DFT results

thallium bismuth ditelluride (#166) by r2SCAN+rVV10 => formation energy -0.34 eV per atom
Al3Fe4Si (#123) by PBEsol => volume 11.1 Å³ per atom
Cu2HgSiTe2Se2 (C2) by r2SCAN => electronic permittivity by r2SCAN 12.45
GaCa3N (#221) by r2SCAN => density 2.96 g/cm³, energy above competing phases 49 meV/atom, cohesive energy 3.48 eV/atom, states at Fermi level 0.61 per eV per atom
Fe8Co2Si (C2/m) by r2SCAN => magnetic moment 2.21 μB per atom
Mg2BaSb2 (#164) by r2SCAN+rVV10 => bulk modulus 41 GPa
ZnCdMg2S4 (#121) by r2SCAN+rVV10 => magnetic moment 0.00 μB per atom
Pd5NaSi2 (#139) by r2SCAN => volume 14.8 Å³ per atom
Ir6Mg2B (#225) by r2SCAN => formation energy -0.31 eV per atom
Al9Si2O19B (#8) by HSE06 => calculated least direct gap 6.91 eV
omega-Zr (P6/mmm), (21-30) surface by r2SCAN => surface energy 1.96 J/m²; vs experiment: Zr (α (hcp), P63/mmc): mean surface energy = 1.9 J/m²
ZrCuSiAs-type MnLaAsO by r2SCAN => largest atomic moment 3.91 μB, magnetisation 0.00 T, lead of parallel spins over the best other order -475 meV per magnetic atom; vs experiment: ordered moment = 3.34 μB (ZrCuSiAs type, for Mn, neutron scattering)
YPd2Al (Fm-3m) by r2SCAN => volume 18.0 Å³ per atom
Ca4N2S (#62) by HSE06 => calculated band gap 3.01 eV
LiB6C (#38) by HSE06 => calculated band gap 2.05 eV
Co5Al6 (P-3m1) by r2SCAN => formation energy -0.45 eV per atom